| compound | symmetry | system | functional | remark | result |
|---|---|---|---|---|---|
| borophosphosilicate glass with three B and two P to 14 Si (modelled as Si28B6P4O75) | - | reaction P=O + HF → P(F)-OH of one molecule with one P=O bond, at one 1.45 Å bond picked as typical, with the attacked P bonded to O at 1.45, O at 1.54, O at 1.57 and O at 1.60 Å, and the double bond's O to 1 P, in the product | r²SCAN+rVV10 | the glass is a bond-switching model | distance from the attacked P to the double bond's O 1.58 Å; distance from the molecule-derived F to the attacked P site 1.68 angstrom; interatomic distance between the reacting molecule's F and the migrating H 2.06 angstrom; distance from the double bond's O to the transferred H 0.97 Å |
| Ca-doped monoclinic HfO$_{2}$ (P21/c) with Ca on 6.25% of cation sites and charge-compensating vacancies on 3.12% of O sites | - | zero external stress, random alloy modelled by one Hf$_{30}$Ca$_{2}$O$_{62}$ SQS | r²SCAN+rVV10 | not checked against measurements | theoretical bandgap energy (counting any defect levels) 3.95 eV |
| one extra Cu atom in carbon-doped silicon oxide (SiCOH) with a 1:3 methyl-to-Si ratio | - | cell average, taking the minimum-energy configuration from each cell | PBEsol on r²SCAN geometries | not checked against measurements; the glass is a bond-switching model | (-/+) defect level above the top of the valence band 3.80 eV |
| the gas-phase dissociative ionization e⁻ + Ga(NH2) → Ga⁺ + NH2 + 2 e⁻ | - | - | r²SCAN-D4//ωB97X-D3(BJ) | not checked against measurements | 0 K thermochemical threshold energy 9.73 eV |
| the reaction AlCpCl* → AlCl* + (Cp)* on Al-terminated Al3Ti(110) | - | - | harmonic transition-state theory on rev-vdW-DF2 | this method missed its lab check on barriers | log10 of the forward rate constant in s⁻¹ at 200 °C 6.7; log10 of the forward rate constant in s⁻¹ at 300 °C 7.8; log10 of the forward rate constant in s⁻¹ at 400 °C 8.6; log10(k$_{rev}$/s⁻¹) at 300 °C, per site at unit coverages 10.5 |
| an isolated pair of neutral Be and Zr atoms | - | lowest electronic state found, relative to the separate atoms | scalar-relativistic r²SCAN | not checked against measurements; r2SCAN's free Zr atom has a configuration that isn't the lowest in CCSD(T) | interaction energy ΔE$_{int}$ at 0.7 Å 137.7 eV; interaction energy ΔE$_{int}$ at 0.8 Å 87.04 eV; interaction energy ΔE$_{int}$ at 0.9 Å 54.86 eV; interaction energy ΔE$_{int}$ at 1 Å 34.39 eV; interaction energy ΔE$_{int}$ at 1.1 Å 21.60 eV; interaction energy ΔE$_{int}$ at 1.2 Å 13.76 eV |
| wz-AlN:Zn,Hf with 8.33% Zn and 8.33% Hf as percentages of all cation sites | - | stress-free, single Al$_{40}$Zn$_{4}$Hf$_{4}$N$_{48}$ special quasirandom structure, lowest-barrier path found without constraints for polarization reversal in 48 formula units | HSE06 on r²SCAN+rVV10 geometries | not checked against measurements | barrier height for polarization switching 79.6 meV per formula unit |
| clean (0001) facet of Ru | - | reaction RuCpEt(CO)2 → Ru(C5H5)Et(CO)* + CO* (RuCpEt(CO)2 = dicarbonyl(cyclopentadienyl)(ethyl)ruthenium) at a full inhibitor layer of acetic acid (bound by AcOH → C2H3O2* + ½ H2; 7.6 per nm²), less one molecule per cell,, 1.57 nm² supercell, gas pressure 10 Pa | transition-state theory on rev-vdW-DF2//r²SCAN+rVV10 | not checked against measurements; a structure isn't fully relaxed; from a constrained structure, not a true saddle; with estimated vibrations | decadic logarithm of the rate coefficient in s⁻¹ for reaction out of the adsorbed state at 250 °C -14.2 |
| gas-phase dissociative electron attachment e⁻ + GaCl2(OMe) → GaCl2 + OCH3⁻ | - | - | ωB97M-V//ωB97X-D3(BJ) | not checked against measurements | 0 K thermochemical threshold energy 2.11 eV |
| RuAl | Pm-3m | under a constant hydrostatic pressure of 8 GPa, in tension along [111], other stresses relaxed, stress and strain counted from the hydrostatic state | DFT (PBEsol) | not checked against measurements; in r2SCAN an instability sets in before the peak | ideal tensile strength σ$_{ideal}$ at the first Cauchy stress maximum 28.2 GPa; engineering tensile strain at peak stress 17.5 % |
| amorphous mixed oxide of indium, gallium and zinc in the atomic proportions 1:1:2 | - | O atom (neighbours Ga at 1.82 Å (which has 3 O), Zn at 1.92 Å (4 O), In at 2.14 Å (6 O); 2.72 Å from the defect) at an O vacancy (charge +1; the missing O was bonded to 1 Ga and 3 Zn; nearest metals Ga at 1.6 Å, Zn at 2.0 Å, Zn at 2.1 Å, Zn at 2.3 Å and Zn at 3.3 Å) | LAK on r²SCAN geometries | not checked against measurements; a learned potential made the glass; this form is never the stable one in HSE06 | oxygen-17 isotropic hyperfine coupling (HFC) -41.6 MHz; oxygen-17 principal hyperfine parameter A of smallest magnitude -29.8 MHz; intermediate-magnitude ¹⁷O A-tensor principal component -30.3 MHz; principal ¹⁷O HFCC (largest in magnitude) -64.8 MHz |
| reaction Ir(acac)3(g) + 69/4 O2(g) → Ir(s) + 15 CO2(g) + 21/2 H2O(g) | - | acac: acetylacetonate | r²SCAN+rVV10//rev-vdW-DF2 | this method missed its lab check, putting depositions too far uphill | reaction energy from total electronic energies -70.15 eV; reaction Gibbs energy at 200 °C with all gaseous species at partial pressures of 1 bar -74.63 eV; reaction Gibbs energy at 300 °C with all gaseous species at partial pressures of 1 bar -75.60 eV; reaction Gibbs energy at 400 °C with all gaseous species at partial pressures of 1 bar -76.57 eV |
| antipolar orthorhombic (Pbca) ZrO2 with Y on 6.25% of the cation sites, Sc on 6.25% of the cation sites and compensating vacancies on 3.12% of the O sites | - | stress-free, one quasi-random Zr28Y2Sc2O62 cell | r²SCAN+rVV10 | - | Q$_{Bader}$(Y), mean 2.25 e; Q$_{Bader}$(Zr), mean 2.68 e; Q$_{Bader}$(Sc), mean 2.12 e; Q$_{Bader}$(O), mean -1.35 e |
| amorphous InGaZnO$_{4}$ | - | O atom (bonded to 1 In, 1 Ga and 2 Zn at 1.93 to 2.16 Å), pristine, quenched model 6 | DFT (r2SCAN) | such values missed their lab check; a learned potential made the glass | C_Q (e²qQ/h) of ¹⁷O -1.06 MHz; quadrupolar asymmetry parameter η$_{Q}$ 0.27 |
| hydrogen-covered silicon (111) surface | - | neutral As atom on Si's site, 1.15 nm² slab cell | r²SCAN+rVV10 | - | average As–host bond length in the topmost atomic layer 2.41 angstrom; mean As–host bond length d$_{avg}$ at a site in the second atomic layer 2.40 angstrom; d$_{mean}$ of the As–host bonds, As in the 3rd atomic layer 2.42 angstrom; mean length of the As atom's bonds to the host (in the fourth atomic layer) 2.42 Å; mean length of the As atom's bonds to the host (in the eighth atomic layer) 2.42 Å; mean length of the As atom's bonds to the host (in the top atomic layer, without that site's H) 2.40 Å |
| 4H-SiC (space group P6₃mc) in which Ga replaces 2.78% of the C atoms (1.3×10²¹ cm⁻³) | - | uncharged dopants in a regular array, each on a hexagonal site next to 4 silicon atoms, r2SCAN lattice as before doping, 3m symmetry at the dopant, SOC ignored | TASK on r²SCAN geometries | not checked against measurements; another form is close in energy, and other methods may prefer it | supercell magnetic moment per dopant atom 0.93 μB; site-projected magnetic moment of Ga 0.23 μB; magnetic moment on the atoms neighboring Ga 0.17 μB |
| hydroxylated monoclinic ZrO2(-111), with 4.5 bridging OH per nm² | - | (cyclopentadienyl)tris(dimethylamido)hafnium adsorbed, 1.33 nm² cell, gas at 10 Pa | transition-state theory on ωB97M-V//r²SCAN+rVV10 | not checked against measurements; a lower, reacted state exists; includes a rearrangement of the surface | log10 θ$_{mol}$,eq (fractional, non-reactive) at 250 °C -5.1 |
| free-standing θ-Al$_{2}$O$_{3}$(010) slab (C2/m) with 9 cation layers | - | indexed with a = 11.8 Å, b = 2.9 Å, c = 5.6 Å, no adsorbates | r²SCAN on r²SCAN+rVV10 geometries | not checked against measurements | surface energy (mean of both faces) 2.03 J/m2; energy relative to the bulk α (corundum, R-3c) phase 505.6 meV per cation; energy of the crystal that it was cut from relative to the bulk α (corundum, R-3c) phase 54.6 meV per cation; absolute vacuum-level difference between the two surfaces 0.00 eV |
| aqueous [Pb(OH)$_{2}$(H$_{2}$O)$_{2}$] complex | - | distorted seesaw, singlet | B3LYP-D4/C-PCM with no outer waters | - | Pb–OH distance 2.248 angstrom; shortest Pb–O(water) distance 2.726 angstrom; longest Pb–OH2 bond length 2.742 angstrom |
| reaction ZrCpCl* → ZrCl* + (Cp)* on Si-terminated ZrSi2(021) (axes c < a < b) | - | - | RPBE//rev-vdW-DF2 | DFT didn't follow the whole path | activation energy from the adsorbed reactant 1.67 eV |
| clean Si(001)-2×1 at an in-plane strain of +1.5% | - | reaction Ga (second layer) + Si (top layer) → Ga (top layer) + Si (second layer) (direct exchange between the top two layers; the two bonded atoms swap places directly, with no adatom or vacancy to help), 2.44 nm² slab cell | HSE06-D3(BJ)//r²SCAN+rVV10 | not checked against measurements; a bare dimer is flat rather than buckled in some state; its electronic state is in doubt; on this stretched face a flat dimer may be lower | forward activation energy 1.64 eV; barrier for the reverse reaction 2.07 eV |
| Fe in place of Li at the 180° domain wall on (11-20) in R3c LiNbO3 | - | the Y wall, charge +2, defect at (0.25, 0.25, 0.25) of the non-polar parent's rhombohedral cell, one defect per 82 Å² of wall | r²SCAN on r²SCAN+rVV10 geometries | not checked against measurements; uncorrected for its images' field, which can attract the wall | energy of attraction between the defect and the domain wall (negative if they repel) 0.039 eV; magnitude of the defect energy difference between the two domains 0.000 eV |
| HfF$_{4}$(100) with a single extra HfF$_{4}$ formula unit | - | ligand transfer F* + SiCl4 → Cl* + SiFCl3, which hands Cl to the added Hf atom (originally bonded to 6 F), lateral cell area of 1.52 nm² | r²SCAN+rVV10 | - | d(Cl–Hf) of the new bond in the product 2.32 angstrom |
| P21/m AuAl(010) with a flat, clean surface | - | primitive surface cell, cell with β = 92° | PBEsol + Boltzmann transport | the same calculation in r2SCAN missed its lab check on pure metals | 1 - p (0 for a specular surface) 0.238; one surface's contribution to (ρ − ρ$_{0}$)d in a thick film, averaged over all current directions 4.78 μΩ cm nm; surface-scattering contribution to the resistivity–thickness product per surface, thick-film limit, current along [100] 6.91 μΩ cm nm; added resistivity times thickness per surface of a thick film (current perpendicular to [100]) 2.63 μΩ cm nm; diffuse scattering fraction 1 - p before relaxation (0 for specular scattering) 0.234; thickness-normalized surface resistivity contribution, Δρ·t per surface, thick film, hypothetical perfectly diffuse surface 20.07 μΩ cm nm |
| uncovered (110) face of tungsten | - | surface W atom (bonded to 10 W, and to Ga and C of the adsorbate; 0.1 Å above the adsorbate-free surface's top heavy atom) beside reacted GaEt3 (split into C4H10Ga (on W) and C2H5 (on W)), adsorbed at an areal density of 0.88/nm² | PBEsol ΔSCF on r²SCAN+rVV10 geometries | its lab check passed, but had no case like this; other products may be lower | W 4f7/2 core-level binding energy relative to E$_{F}$ (calibrated against one experimental peak) 31.35 eV; W 4f7/2 core-level shift with respect to the substrate line -0.04 eV |
| amorphous indium zinc oxide with an atomic In:Zn ratio of 1:1 | - | In atom (neighbours O at 2.06, 2.10, 2.11, 2.14 and 2.17 Å; nearest metal Zn at 3.03 Å; 2.34 Å from the defect) at an O vacancy (charge +2; the missing O was bonded to 4 In; nearest metals In at 2.3 Å, In at 2.3 Å, In at 2.3 Å, In at 2.5 Å and In at 3.3 Å) | LAK ΔSCF on r²SCAN geometries | not checked against measurements; a learned potential made the glass; the structure isn't a minimum in HSE06; includes a lasting rearrangement of the glass; without the cell's charged background, about 0.2 eV higher per unit of positive charge | In 3d chemical shift in binding energy, referenced to the average of all In sites in the defect-free film -0.26 eV |
| gas-phase reaction Al(CH3)BrCl → Al(CH3)Br + Cl | - | - | ωB97M-V//PBE0-D3(BJ) | not checked against measurements | enthalpy of reaction at 298 K 500.7 kJ/mol |
| SiN adsorption on Si-terminated MnP-type RhSi(011), axes ordered b < a < c | - | - | rev-vdW-DF2 | - | shortest interfacial N–Si bond, adsorbate N to surface Si 1.73 angstrom; shortest interfacial N–Rh bond, adsorbate N to surface Rh 2.25 angstrom; shortest interfacial Si–Rh bond, adsorbate Si to surface Rh 2.40 angstrom; d$_{min}$(Si_ads-Si_surf) 2.68 angstrom; length of the N–Si bond in the adsorbed state 1.72 angstrom |
| the gas-phase dissociative electron attachment e⁻ + TiF(NMe2) → TiF⁻ + NMe2 | - | - | r²SCAN-D4//ωB97X-D3(BJ) | not checked against measurements | 0 K thermochemical threshold energy 2.76 eV |
| a-SiO$_{2}$ with 4.1 surface OH sites per nm² | - | etch step (*O)3SiF + SF4(g) → (*O)2SiF2 + *OSF3 (SF4 breaking the Si-O back bond), Si site, starting coordination 1 F (1.58 Å) + 3 O (1.60, 1.61, 1.63 Å), rupture of the 1.60 Å bond, lateral cell area 1.45 nm² | rev-vdW-DF2//r²SCAN+rVV10 | not checked against measurements; one patch of a glass that a learned potential made; one site of one small amorphous model; the reference surface relaxed to a lower form; the surface is metastable, as it has a lower form | initial-state adsorption energy E$_{ad}$ (negative for binding) -0.49 eV; reaction energy from separated reactants to product 0.26 eV |
| hydroxylated monoclinic HfO$_{2}$($\bar{1}$11) with terminal and bridging OH densities of 2.3 and 2.3 nm⁻² respectively | - | band of the C-H stretch of CH bonded to two C (5 modes per cell) at the reacting site after the step OH* + aniline → NHPh* + H2O, lateral cell size 1.3 nm² | rev-vdW-DF2 | not checked against measurements; the product may have lower forms | infrared intensity per cell for polarization perpendicular to the surface 6.5 km/mol |
| hydrogenated a-SiCN containing 21 atom % H (Si$_{46}$N$_{32}$C$_{26}$H$_{28}$ supercell) | - | one NH3 molecule, transition state at the bottleneck of one cell, in a ring of 11 Si, 5 C and 6 N atoms, centered 1.79 Å from the nearest atom of the unperturbed glass, shortest contact H–N 1.85 Å | r²SCAN+rVV10 | the glass is a bond-switching model; for the intact gas, which may also react with the glass | QTAIM charge of the molecule -0.03 e; greatest distance between bonded atoms of the molecule 1.023 angstrom; maximum displacement magnitude among the glass matrix atoms 1.37 angstrom; glass deformation energy E$_{def}$ 0.54 eV |